First-principles data

| Compound | Case | Theory | Remark | Average absolute ¹⁷O quadrupole coupling constant C_Q for 22 sites [MHz] | Minimum magnitude of the ¹⁷O quadrupolar coupling constant C_Q over 22 sites [MHz] | Unsigned ¹⁷O QCC (C_Q), max. over 22 sites [MHz] | ¹⁷O C_Q magnitude std. dev. (1σ, 22 sites) [MHz] | Size of the quadrupole coupling C_Q of ¹⁷O (mean over the 3 sites where it's bonded to 2 In) [MHz] | ¹⁷O C_Q magnitude (mean of the 7 sites with 2 In and 1 Zn neighbors) [MHz] |
|---|---|---|---|---|---|---|---|---|---|
| amorphous In-Ga-Zn-O (In:Ga:Zn = 3:1:2) | hydroxyl's O at interstitial H (charge +1) | HSE06 on r²SCAN geometries | such values missed their lab check; a learned potential made the glass; some sites aren't minima in HSE06; some sites include a lasting rearrangement of the glass | 5.39 | 2.39 | 6.93 | 1.11 | 5.77 | 5.41 |